compound	space group	system	method	remark	isotropic ¹³C hyperfine coupling constant [MHz]	axial component b of the carbon-13 hyperfine tensor (A∥ = a + 2b) [MHz]	Voronoi spin population of the atom [electrons]
4H-SiC	P63mc	Ge on Si's site next to interstitial H, 4H polytype, charge 0, spin 1/2, on the quasi-cubic site of Si, about Cs symmetry, nucleus: C with 3 Si at 1.87 to 1.90 Å, 1 Ge at 1.96 Å and 1 H at 2.11 Å, 2.11 Å from the atom with the most spin, mean of 2 alike	PBEsol on HSE06 geometries	this charge is never the stable one	18.6	3.72	0.036
C	Fd-3m	O on C's site, charge +1, spin 1/2, about C3v symmetry, nucleus: C with 4 C at 1.48 to 1.54 Å, 1.48 Å from the atom with the most spin, mean of 3 alike	PBEsol on HSE06 geometries	-	-19.9	1.31	0.006